First-principles data

crystal & space group & system & functional & remark & result \\
\hline
Ag3In2 & C2/m & - & r2SCAN & - & N(E) within ~0.2 eV of E$_{F}$ 0.262 states/eV per atom \\
AuC$_{2}$GeHf$_{4}$ & P$\bar{6}$m2 & +3% biaxial strain in (0001), no Poisson relaxation & rev-vdW-DF2 & - & N(E) within ~0.2 eV of E$_{F}$ 0.477 states/eV per atom \\
PbTe$_{4}$Zn$_{3}$ & Pm$\bar{3}$m & - & SCAN & - & N(E) within ~0.2 eV of E$_{F}$ 0.245 states/eV per atom \\
Ge$_{2}$MoNi$_{3}$Si$_{2}$ & Amm2 & - & LDA & - & N(E) within ~0.2 eV of E$_{F}$ 0.580 states/eV per atom \\
C$_{4}$TaTi$_{2}$V$_{3}$ & P$\bar{3}$m1 & at 12 GPa & r2SCAN & - & N(E) within ~0.2 eV of E$_{F}$ 0.430 states/eV per atom; near-E$_{F}$ spin polarization 13.66 %; max. atomic spin moment m$_{s}$ 0.749 μ_B \\
Ga$_{2}$MnPt & P4/mmm & - & MS2 & not the ground state & N(E) within ~0.2 eV of E$_{F}$ 0.408 states/eV per atom; avg. Fermi velocity v$_{F}$ 4.454 10⁵ m/s; near-E$_{F}$ spin polarization -35.02 %; max. atomic spin moment m$_{s}$ 2.454 μ_B \\
LuNi$_{3}$Si$_{2}$ & P6/mmm & biaxially strained by +1.5% in the (0001) plane & rev-vdW-DF2 & - & N(E) within ~0.2 eV of E$_{F}$ 0.642 states/eV per atom \\
Ti$_{2}$U & Fd$\bar{3}$m & - & optPBE-vdW & - & N(E) within ~0.2 eV of E$_{F}$ 2.115 states/eV per atom \\
Co$_{2}$La$_{2}$Si & R$\bar{3}$m & - & HSE06 & - & N(E) within ~0.2 eV of E$_{F}$ 0.741 states/eV per atom \\
Al$_{2}$CuNi$_{2}$Pd & Amm2 & - & HISS & - & N(E) within ~0.2 eV of E$_{F}$ 0.290 states/eV per atom \\
Ge$_{2}$LaPt & Cmcm & - & r2SCAN & - & N(E) within ~0.2 eV of E$_{F}$ 0.337 states/eV per atom \\
CaGe$_{2}$Rh$_{3}$ & P6/mmm & uniaxial ε_[0001] = -3%, ε$_{⊥}$ = 0 & PBEsol & doubtful: the k-mesh, or the interpolation on it, may be too coarse & N(E) within ~0.2 eV of E$_{F}$ 0.298 states/eV per atom \\